DFT results

Q: What does r2SCAN molecular dynamics give for the recoil ejection of GeCl from the surface of (2×1)-reconstructed germanium (100) surface with one chlorine atom bonded to each dimer atom (kick 50° from the outward normal at a random open azimuth to the group GeCl as a whole, which has 3 Ge-Ge bonds to the surface and whose Ge lies 2.03 Å below the highest atom, 1.28 nm² cell at 0 K, one trajectory after a recoil of 10.4 eV)?
A: The outward z-displacement of GeCl at time 19.91 fs is 0.54 Å, the outward z-displacement of GeCl at time 40.08 fs is 1.03 Å, the outward z-displacement of GeCl at time 61.48 fs is 1.52 Å, the outward z-displacement of GeCl at time 84.84 fs is 2.05 Å, the outward z-displacement of GeCl at time 106.15 fs is 2.55 Å and the outward z-displacement of GeCl at time 126.77 fs is 3.02 Å.